Computed values

Zr$_2$WMo$_3$ (R$\bar{3}$m), neutral W$_{Zr}$, 24-atom cell, from the pure elements
functional: r²SCAN
formation energy: 1.74 eV